| Formula | Functional | Remark | Reaction enthalpy Δ_rH at T = 298 K [kJ mol⁻¹] |
|---|---|---|---|
| gas-phase reaction CH3N(CH3)CH2CHCH2 → CH3N(CH3)CHCHCH2 + H | r²SCAN+rVV10//PBE0-D3(BJ) | not checked against measurements | 294.7 |